With GAM, we obtain for lithium silver indium sulfide (LiAgIn₂S₄) [No. 82] a lowest optical phonon frequency at Γ (imaginary shown as negative) of 54.20 cm-1.

Calculations on AcHgO₆I [No. 149] ((101̄0) in-plane biaxial strain of +1%) with r2SCAN+rVV10 yield an E_strain of 1.090 meV/atom and an average in-plane stress (tensile positive) of 1.122 GPa.

With HSE, we obtain for the Mo-Au compound MoAu [No. 11] a calculated bandgap of 0.0 eV.

Calculations on the V-Nb-Pt compound VNb₂Pt [No. 131] with PET-OMat-S (machine-learned potential) yield a shear modulus (VRH average) of 89.12 GPa, an isotropic Young's modulus in the Voigt–Reuss–Hill (VRH) scheme of 233.5 GPa, a second-order elastic constant C11 of 397.2 GPa, a second-order elastic constant C12 of 113.8 GPa, a second-order elastic constant C13 of 107.3 GPa and a second-order elastic constant C33 of 393.9 GPa.